Simulation summary

We ran r²SCAN+rVV10 on BF3 on the fluorinated (111) surface of bixbyite Y2O3 carrying 3.1 bridging F atoms per nm² (molecular adsorption, coverage 0.52 nm⁻²) and found that its shortest bond from adsorbate F to surface Y is 2.40 Å, its shortest bond from adsorbate B to surface O is 1.42 Å and its largest change in B-F bond length on adsorption is 0.127 Å.